First-principles data

## (0001)-oriented MnAu$_3$ surface [P6$_3$/mmc], t$_{film}$ = 7.0 Å
DFT-HSE06 results
remark: not the ground state
theoretical energy gap: 0.00 eV

## (110)-oriented MgYHgTl surface [F-43m], t$_{film}$ = 7.6 Å
DFT-PBEsol results
specific surface energy: 0.83 J/m2

## (110)-oriented BaCu$_4$P$_2$ surface [C2/m], t$_{film}$ = 11.4 Å
DFT-PBEsol results
specific surface energy: 0.98 J/m2

## In$_3$PAs$_2$ [Pm], iron-on-indium substitution (site 3 of 6), Fe doping level: 8.33%
DFT-r2SCAN results
total spin magnetic moment of the cell: 5 μ_B
largest atomic spin magnetic moment: 3.633 μ_B

## Hf$_3$TiS$_4$Se$_4$ [Pm], freestanding sheet, 2 layers thick
TASK results
IP: 6.09 eV

## Ti$_2$MoMn$_3$ [P4/mmm]
DFT-r2SCAN results
average DOS within approximately ±0.2 eV of the Fermi level: 0.461 states/eV per atom
spin polarisation of the electronic states near the Fermi level: -36.18 %
arithmetic mean of the Voigt and Reuss shear moduli: 101.5 GPa
Young's modulus E in the Hill approximation: 258.8 GPa
C$_{11}$: 396.2 GPa
C$_{12}$: 110.6 GPa

## 3R-LaCuO$_2$, rhodium-on-copper substitution, 1 of 8 replaced
DFT-r2SCAN results
lattice constant a: 3.857 Å
c lattice constant: 16.94 Å
mean dopant-site bond length (CN = 2): 1.892 Å
relative change in mean atomic volume: 0.631 %

## Zr2PtNi3Si4 [P-4m2], neutral Zr-on-Ni antisite (5-fold site), 40-atom cell, from the pure elements
SevenNet-l3i5 (machine-learned potential) results
energy of formation: 2.66 eV

## ordered CdS$_{0.5}$Te$_{0.5}$ [R3m], neutral copper interstitial defect, 48-atom supercell, elemental reference states
DFT-HSE06 results
remark: doubtful: it includes the strain energy of another functional's geometry
energy of formation: 1.63 eV

## Mg3CdZn2O6 [C222], neutral Mg vacancy (site 1 of 2), 48-atom cell, from the pure elements
BLYP+D3 results
remark: doubtful: it includes the strain energy of another functional's geometry
energy of formation: 9.17 eV

## MgLaPt$_2$Al$_2$ [P-3m1], manganese-on-magnesium substitution, 1 of 6 replaced
rMS-RPBEl results
remark: doubtful: it includes the strain energy of another functional's geometry
substitution energy: 0.14 eV

## (101)-oriented VNi surface [P4/nmm], t$_{film}$ = 10.3 Å
DFT (LDA) results
workfunction: 4.98 eV

## Hf$_3$TiIn [Cmcm], tantalum-on-hafnium substitution (site 2 of 3), Ta doping level: 3.33%
DFT-r2SCAN results
lattice constant a: 4.136 Å
lattice constant b: 22.93 Å
c lattice constant: 4.404 Å
mean dopant-site bond length (CN = 12): 3.057 Å
relative change in mean atomic volume: -0.504 %

## Mn$_2$ZnC [P6$_3$/mmc]
DFT-r2SCAN results
average DOS within approximately ±0.2 eV of the Fermi level: 0.420 states/eV per atom
spin polarisation of the electronic states near the Fermi level: -36.60 %
largest atomic spin magnetic moment: 2.562 μ_B

## (100)-oriented HgS surface [Pmn2$_1$], t$_{film}$ = 3.8 Å
DFT-HSE06 results
theoretical energy gap: 1.80 eV
experimental value: bulk HgS (red HgS, P3121): band gap = 2.1 eV

## Pd$_2$Ag$_5$ [P-1]
BEEF-vdW results
average DOS within approximately ±0.4 eV of the Fermi level: 0.280 states/eV per atom

## stannite-type Cu$_2$ZnGeSe$_4$, aluminum-on-copper substitution, 1 of 10 replaced
DFT (LDA) results
remark: doubtful: it includes the strain energy of another functional's geometry
substitution energy: -0.10 eV

## (110)-oriented RuCuAl$_2$ surface [Fm-3m], t$_{film}$ = 6.3 Å
DFT-HSE06 results
workfunction: 4.79 eV

## KAgZrF6 [P312], Br substituting for F, 5.56% Br
DFT-PBEsol results
lattice constant a: 5.985 Å
c lattice constant: 5.527 Å
mean nearest-neighbor distance d$_{NN}$ of the dopant site: 2.506 Å
relative change in mean atomic volume: 3.885 %

## HfCoNiIn [F-43m]
DFT-HSE06 results
average DOS within approximately ±0.4 eV of the Fermi level: 0.144 states/eV per atom
spin polarisation of the electronic states near the Fermi level: 80.69 %
largest atomic spin magnetic moment: 1.786 μ_B

## Ba$_2$V$_2$O$_5$ [P4/mmm], neutral barium vacancy (12-fold site), cell size N$_{atoms}$ = 36
DFT-r2SCAN results
remark: doubtful
largest atomic spin magnetic moment: 1.272 μ_B

## ZrTa$_2$Pt$_2$Se$_{10}$ [P3m1]
HISS results
average DOS within approximately ±0.4 eV of the Fermi level: 0.225 states/eV per atom

## La$_2$PtNi$_4$Sb$_3$ [C222], cadmium-on-antimony substitution (5-fold site), 1 of 9 replaced
r²SCAN+rVV10 results
substitution energy: 1.95 eV

## TaPtTe5 [P21/m]
r²SCAN+D3(BJ) results
lattice constant a: 3.735 Å
lattice constant b: 15.50 Å
c lattice constant: 7.020 Å

## Fe2Ir3Zn [P4/mmm], (101) surface, 10.4 Å film
DFT-HSE06 results
theoretical energy gap: 0.00 eV

## MgSc$_2$Hf [R-3m]
DFT-PBEsol results
Debye temperature derived from elastic moduli: 273.5 K

## RuCoNi$_2$Al$_4$ [P4/mmm], indium-on-ruthenium substitution, 1 of 4 replaced
DFT-PBEsol results
lattice constant a: 5.846 Å
c lattice constant: 2.884 Å
mean dopant-site bond length (CN = 14): 2.773 Å
relative change in mean atomic volume: 2.552 %

## Ti$_2$Pt$_3$Se$_{10}$ [C2/m], freestanding sheet, 2 layers thick
EV93 results
IP: 4.75 eV

## La$_5$Zn$_2$Te [I4/mcm], neutral zinc vacancy, cell size N$_{atoms}$ = 32
DFT-r2SCAN results
mean outward displacement of first-shell atoms from the defect site: -0.043 Å
maximum host-atom displacement Δr$_{max}$: 0.213 Å

## In$_2$Ge$_2$O$_7$ [Fd-3m], calcium-on-indium substitution, 1 of 8 replaced
DFT-HSE06 results
remark: doubtful: the run may have ended in a false, metastable or unconverged electronic or spin state
largest atomic spin magnetic moment: 0.117 μ_B

## CdHg3Te4 [Amm2]
DFT-HSE06 results
remark: doubtful: it includes the strain energy of another functional's geometry
ΔH$_{mix}$ relative to CdTe (P42/mnm) and HgTe (P42/mnm): 1.933 meV/atom

## (100)-oriented Mg$_2$LaSnGe surface [I4mm], t$_{film}$ = 11.0 Å
DFT-PBEsol results
nearest-neighbor distance averaged over all atoms: 2.820 Å
z$_{max}$ − z$_{min}$ of the slab's atomic positions: 9.354 Å
minimum interatomic distance: 2.648 Å